DFT results

InSiS3 [P-31m] was studied in LDA, where its directional harmonic mean hole mass ⟨1/m_h*⟩⁻¹ equals 1.283 m_e.

Within LDA, Sr6Se2TeS3 [Cm] is found to have a directional harmonic mean hole mass ⟨1/m_h*⟩⁻¹ of 0.462 m_e.

Within r2SCAN, ordered CsBa0.5Sr0.5TeF [P4mm] (remark: doubtful) is found to have a directional harmonic mean hole mass ⟨1/m_h*⟩⁻¹ of 1.470 m_e.

Sr2La2O5 [Cmce] was studied in SOGGA (remark: doubtful), where its directional harmonic mean hole mass ⟨1/m_h*⟩⁻¹ equals 1.507 m_e.

Within WC, ZnIn4P4S [R3m] is found to have a directional harmonic mean hole mass ⟨1/m_h*⟩⁻¹ of 0.160 m_e.

An ultrathin sheet of LiH2N [C2/c] (3-layer-thick film) was studied in GLLB-SC, where its directional harmonic mean hole mass ⟨1/m_h*⟩⁻¹ equals 1.167 m_e.

Within PBEsol, Cu2ZnBr4 [I-42m] is found to have a directional harmonic mean hole mass ⟨1/m_h*⟩⁻¹ of 0.872 m_e, a G_VRH of 11.36 GPa, an E_Hill of 29.34 GPa, an elastic constant C11 of 31.92 GPa and an elastic constant C12 of 17.55 GPa.

ordered Al1.5Ga0.5Te5 [P1] was studied in r2SCAN+D3(BJ) (remark: doubtful), where its directional harmonic mean hole mass ⟨1/m_h*⟩⁻¹ equals 0.337 m_e.

Within PBEsol, Li2ZnGeO4 [Pmn21] is found to have a directional harmonic mean hole mass ⟨1/m_h*⟩⁻¹ of 1.327 m_e, a G_VRH of 43.08 GPa, an E_Hill of 111.6 GPa, a Poisson's ratio ν_H in the Hill approximation of 0.295 and a longitudinal sound velocity v_l (polycrystalline) of 5.960 km/s.

Within LDA+U, U2S3OCl4 [R3m] is found to have a directional harmonic mean hole mass ⟨1/m_h*⟩⁻¹ of 2.528 m_e.

Within r2SCAN+D4, GaB2P2Sb [P3m1] is found to have a directional harmonic mean hole mass ⟨1/m_h*⟩⁻¹ of 0.230 m_e.

Within HSE06, Zn2ZrSn3O10 [Cm] (remark: doubtful) is found to have a directional harmonic mean hole mass ⟨1/m_h*⟩⁻¹ of 1.490 m_e.

Within MVS, TlCuS [P4/nmm] is found to have a directional harmonic mean hole mass ⟨1/m_h*⟩⁻¹ of 0.514 m_e.

Within BEEF-vdW, Pb2ZrSnO6 [R3] is found to have a directional harmonic mean hole mass ⟨1/m_h*⟩⁻¹ of 1.346 m_e and an enthalpy of mixing ΔH_mix from the R3c end members PbSnO3 and PbZrO3 of -15.75 meV per atom.

A sheet of AsNbO4 [P-1] (2 layers) was studied in rVV10, where its directional harmonic mean hole mass ⟨1/m_h*⟩⁻¹ equals 2.554 m_e.

AlHfNbO6 [P4_2nm] was studied in r2SCAN+rVV10, where its directional harmonic mean hole mass ⟨1/m_h*⟩⁻¹ equals 1.903 m_e.

Within TASK, Na4C4P3N [Fmm2] (remark: doubtful) is found to have a directional harmonic mean hole mass ⟨1/m_h*⟩⁻¹ of 1.753 m_e.

Rb2TeCl6 [I4/m] was studied in PBEsol (remark: doubtful), where its directional harmonic mean hole mass ⟨1/m_h*⟩⁻¹ equals 1.974 m_e.

CsZnBr3 [C2/m] was studied in GAM (remark: doubtful), where its directional harmonic mean hole mass ⟨1/m_h*⟩⁻¹ equals 1.627 m_e.

Within LMBJ, ordered In0.4Al0.4Ga0.2P0.8As0.2 [Imm2] is found to have a directional harmonic mean hole mass ⟨1/m_h*⟩⁻¹ of 0.393 m_e.

ordered CsK0.5Rb0.5Te0.5Se2.5 [Cm] was studied in PBEsol (remark: doubtful), where its directional harmonic mean hole mass ⟨1/m_h*⟩⁻¹ equals 1.228 m_e.

An ultrathin sheet of CaPS3 [R-3] (4-layer-thick film) was studied in r2SCAN+D3(BJ), where its directional harmonic mean hole mass ⟨1/m_h*⟩⁻¹ equals 2.231 m_e.

Within PBEsol, In2GaAl2B3P8 [P222] is found to have a directional harmonic mean hole mass ⟨1/m_h*⟩⁻¹ of 0.255 m_e and an enthalpy of mixing ΔH_mix from the P222 end members Ga3Al2B3P8 and In3Al2B3P8 of 10.51 meV per atom.

Pb2Ti3O8 [C2/m] was studied in optPBE-vdW, where its directional harmonic mean hole mass ⟨1/m_h*⟩⁻¹ equals 0.748 m_e.